Simulation summary

Crystal  Space group  System  Functional  Remark  Result
HfI4···Si(OH)(OSiH3)3 reactant complex leading to Hf(OSi(OSiH3)3)I3 and HI in the gas phase  -  singlet; second reactant: a molecular model of a lone silanol; surface modeled: silica  ωB97M-V//ωB97X-D3(BJ)  not checked against measurements  enthalpy at 298 K relative to the separated reactants -90.0 kJ/mol
monoclinic HfO2(001)/amorphous SiO2 stack  -  Hf atom (bonded to 7 O at 2.04 to 2.48 Å; 2.5 Å from the defect's centre; 1.5 Å into the monoclinic HfO2 from the interface) at an O vacancy (charge +2; 0.2 Å into the monoclinic HfO2 from the interface) in a stack  HSE06  one small model of the interface; includes a wider rearrangement of the stack; atoms move off their sites; the defect has rebonded away from its first site; not converged with the cell's size  intrinsic-atomic-orbital (IAO) charge of Hf (ground state) 1.59 e
Al on Mo's site in a stack of amorphous Al2O3 between Mo(110) electrodes  -  in the electrode's outer plane at interface 1, at a site bonded to 3 Al + 10 Mo, 8.9×10¹³ per cm²  GGA-PBEsol  one site in one model  Bader charge of the Al atom 0.75 e
aqueous oxidation of the Si-Sb bond of SiH2(OH)-SbH2 (a cluster model of antimony-doped silicon) by H2O2  -  microsolvated by 3 additional H2O, c(etchant) = 1 mol/L, oxidation in multiple steps  r²SCAN-D4/SMD//B3LYP-D4  this method missed its lab check  Gibbs energy barrier at 25 °C (largest rise from the reactants or any minimum reached first) 72.5 kJ/mol; log10 of the Eyring rate per bond in s⁻¹ (25 °C, 1 mol/L of etchant) 0.1
nickel–hafnium neutral-atom pair in isolation  -  lowest state found, referenced to the free atoms  scalar-relativistic PBE0  not checked against measurements  interaction energy (0.7 Å apart) 696.1 eV; interaction energy (0.8 Å apart) 384.8 eV; interaction energy (0.9 Å apart) 220.4 eV
bare amorphous HfO2  -  ligand transfer O* + NbCl5 → O-NbCl4* + Cl*, which hands Cl to a top Hf atom (originally bonded to 5 O), 1.19 nm² cell  rev-vdW-DF2//r²SCAN+rVV10  not checked against measurements; one patch of a glass that a learned potential made  adsorption energy before reaction (negative if bound) -2.83 eV; reaction energy (from the separated reactants to the product) -2.84 eV
amorphous TiO2 with 4.1 OH per nm²  -  reaction O-H* + MoCl5 → O-MoCl4* + HCl at a full inhibitor layer of aniline (bound by aniline + OH* → C6H6N* + H2O; 2.7 per nm²), 1.46 nm² cell, gas at 10 Pa  transition-state theory on optB88-vdW//r²SCAN+rVV10  not checked against measurements; from a constrained structure, not a true saddle; its electronic state is in doubt; one patch of a glass that a learned potential made; the products lie above the transition state; with estimated vibrations  log10 of the rate constant of the reaction from the adsorbed state in s⁻¹ (400 °C) 5.4
oxygen vacancy (V_O) close to the interface between amorphous SiO2 and amorphous InGaZnO4 (model 2)  -  0.5 Å from interface 2 on the amorphous SiO2 side  TASK  one site in one model; shallow levels aren't counted; includes a wider rearrangement of the stack  stable charge with the Fermi level at the VBM of amorphous InGaZnO4 2 e; stable charge with the Fermi level at the CBM of amorphous InGaZnO4 0.00 e
1T-HfS2 monolayer, free-standing, with one top-side S point vacancy and one Li atom  -  -  r²SCAN+rVV10  not checked against measurements; a trap on the path costs more to leave  barrier to pass through the sheet from where it lands (from above) 2.19 eV; barrier to pass through the sheet from where it lands (from below) 2.25 eV
a-InGaZnO4 at a low density of 5.53 g/cm³  -  Zn atom (neighbours O at 1.88, 1.95, 2.05 and 2.12 Å; nearest metal In at 2.96 Å; 2.42 Å from the defect) at an O vacancy (charge +1; the missing O was bonded to 2 In and 2 Zn; nearest metals In at 1.9 Å, In at 2.2 Å, Zn at 2.4 Å, Zn at 3.1 Å and Zn at 3.6 Å)  LAK on r²SCAN geometries  a learned potential made the glass; this form is never the stable one in HSE06  net s spin on the atom (in its PAW sphere) 0.005 electrons; net p spin on the atom (in its PAW sphere) 0.003 electrons; net d spin on the atom (in its PAW sphere) 0.006 electrons
Cu-Au compound CuAu  No. 123  1/2[10-1](111) slip  r²SCAN  not checked against measurements  unstable stacking fault energy (relaxed only along the normal) 263 mJ/m²; fraction of the slip at the energy's maximum (relaxed only along the normal) 0.5; greatest restoring stress (relaxed only along the normal) 3.30 GPa; fault energy after the whole slip (relaxed only along the normal) 178 mJ/m²
amorphous In-Ga-Zn oxide (In:Ga:Zn = 3:1:2)  -  O atom (neighbours In at 2.08 Å (which has 5 O), In at 2.10 Å (5 O), In at 2.16 Å (5 O)), defect-free, quenched sample 1, 1 eV broadening, energy scale calibrated to ZnO's measured peak  r²SCAN with a full core hole  not checked against measurements; a learned potential made the glass  peak cross-section of the O K-edge absorption (1st of 2 peaks) 1.08 Mb; peak cross-section of the O K-edge absorption (2nd of 2 peaks) 0.75 Mb